DFT results

Pd2Cl5F3 (Cm) (-3.6% biaxial strain in the (001) plane, other dimensions held) was studied in HSE06 (remark: doubtful), where its theoretical minimum direct band gap equals 1.219 eV. Within r²SCAN, GaB2NAs2 (P3m1) is found to have a volume per atom of 13.1 Å3/atom.